Simulation summary

crystal; space group; functional; average volume per atom [Å³ per atom]
CuAu-ordered In0.5Ga0.5P; P-4m2, #115; PET-OMAD-S (machine-learned potential); 22.7